First-principles data

1. InAl2NAs2(11-20) (P3m1), film 3.9 angstroms in thickness: HSE06 theoretical band gap Eg 2.38 eV